## RuTi in Pm-3m, Mn incorporated on the Ru sublattice (MnRu), Δμi ≤ 0 and vacancy E_f ≥ 0 as the only bounds on the rich limits, no limits from other compounds
RPBE on r2SCAN geometries results
remark: not checked against measurements
solution energy (Ru-rich, Mn from bulk Mn): 0.72 eV
solution energy (Ti-rich, Mn from bulk Mn): -0.76 eV